* Al7BN8 (space group Cm, no. 8), Bi_B center, ordered alloy: r2SCAN with HSE06 band edges (remark: a further charge may be stable) maximum stable charge state 2 e, lowest value of q among the stable charge states -2 e